DFT results

CaGeF6 (P312) by r2SCAN => formation energy -3.29 eV per atom